Task: estimate the PBE result for Zn8Se2TeS5 (Pm).
Answer: m_e* 0.14 m0

Q: What does r2SCAN give for a 2D slab of Hf3S4Se2 (Cm) (2-layer-thick film) (remark: doubtful)?
A: The m_e* is 0.42 m0.

Task: estimate the r²SCAN+rVV10 result for Sn4S6TeSe (R3m).
Answer: m_e* 0.37 m0

Task: estimate the PBE+D3(BJ) result for delta-GaSe (P63mc).
Answer: m_e* 0.11 m0
Experimentally, GaSe (phase not stated) has an electron mass of 1.6 m_e (along c, indirect-gap conduction band minimum).